## AlF3 bulk phase (space group R-3c), etch reaction AlF3(s) + CH3CN(g) → AlF3(CH3CN)(g)
r2SCAN+rVV10 results
overall energy of reaction per atom etched: 1.93 eV

## ZrF4 bulk phase (space group C2/c), etch reaction ZrF4(s) + 2 pyridine(g) → ZrF4(py)2(g) (py = pyridine)
ωB97M-V//r2SCAN+rVV10 results
remark: only r2SCAN+rVV10 has a lab check's verdict
overall energy of reaction per atom etched: 0.46 eV